Simulation summary

With PBEsol, we obtain for the rutile IrO<sub>2</sub> (001) surface (7.9 Å film) a mean distance to the closest neighbouring atom of 1.925 angstrom, a height difference between the highest and lowest nuclei in the film of 6.342 angstrom and a smallest interatomic separation of 1.891 angstrom.
With HSE06@PBE, we obtain for a neutral Sn-on-Si antisite (site 1 of 2) in SnSiC2 (P3m1) (32-atom cell) a calculated width of the largest electronic gap close to E<sub>F</sub> of 2.043 eV and a calculated electronic gap between occupied and empty levels of 2.043 eV.
Calculations on the (001) surface of BaFe2Se3 (Pnma) (8.9 Å film) with PBEsol (remark: not the ground state; doubtful) yield a D(E) averaged from about 0.2 eV below to about 0.2 eV above E<sub>F</sub> of 0.515 states/eV per atom and a degree of spin polarisation around E<sub>F</sub> of -60.95 %.
With MACE-MPA-0 (machine-learned potential), we obtain for V<sub>Ge</sub><sup>0</sup> in Pt<sub>2</sub>GeSi (Pmc2<sub>1</sub>) (32-atom cell, from the pure elements) a ΔE<sub>f</sub> of 0.89 eV.
With r2SCAN, we obtain for a sheet of HfPtS4 a VBM depth below vacuum of 6.41 eV.
With PBEsol, we obtain for the RbAlO<sub>2</sub> (010) surface (Pna2<sub>1</sub>) (11.9 Å film) a VBM depth below vacuum of 4.58 eV.
With PBE+D3(BJ), we obtain for a neutral S-on-Se antisite in Mo2S3Se (P3m1) (24-atom cell, from the pure elements) a ΔE<sub>f</sub> of -0.56 eV.
Calculations on Cl<sub>S</sub> (site 3 of 4) in Zn<sub>3</sub>Al<sub>2</sub>S<sub>6</sub> (R3) (1 in 18) with PBEsol (remark: doubtful) yield a M<sub>tot</sub> per cell of 0.223 Bohr magnetons and a maximum atom-resolved spin moment of 0.015 Bohr magnetons.
Calculations on graphite (C) (P6<sub>3</sub>/mmc) with rev-vdW-DF2 (remark: without LO-TO splitting) yield a highest optical phonon frequency at Γ of 1572 cm⁻¹. Experimentally, it has a highest zone-centre phonon of 1587 cm⁻¹ (graphite, single crystal, E1u mode, infrared-active).
With PBE, we obtain for the AlTaO<sub>4</sub> (010) surface (Pbcn) (11.3 Å film) a VBM depth below vacuum of 7.01 eV.
With PBE+D3(BJ), we obtain for a sheet of HfSn2S6 (C2/m) (1 layer) a mean distance to the closest neighbouring atom of 2.562 angstrom, a thickness d from the bottommost to the topmost atom of 2.973 angstrom, a lattice parameter along the a axis of 3.641 angstrom and a cell length b of 19.04 angstrom.
Calculations on Sb<sub>S</sub> in orthorhombic FeS<sub>2</sub> (1 in 16) with vdW-DF yield a calculated width of the largest electronic gap close to E<sub>F</sub> of 0.352 eV and a calculated electronic gap between occupied and empty levels of 0.000 eV.
Calculations on a neutral Se vacancy in a sheet of Ga2SeS (32-atom cell) with PBEsol yield a conduction band minimum below the vacuum level of 4.50 eV.
With PBEsol, we obtain for ZnWO4 (P2/c) a smallest interatomic separation of 1.805 angstrom.
Calculations on Se substituting for Cl in Ba2PCl (R-3m) (1 in 7) with PBEsol yield a lattice parameter along the a axis of 4.572 angstrom, a c lattice constant of 22.55 angstrom, a ⟨d⟩ from the doped site to its 6 NNs of 3.283 angstrom and a volume change per atom of 0.241 %.
With BLYP, we obtain for the (110) surface of MnCoPdNi (Pmm2) (4.2 Å film) (remark: doubtful: it includes the strain energy of another functional's geometry) a surface energy per unit area of 1.29 J/m2.